Calculated properties

CSn₂Pb (No. 31) by PBEsol (remark: doubtful: the cell and its end members may not have kept one structure) → CPb₃–CSn₃ mixing energy (Pmmn endmembers as reference) -20.82 meV/atom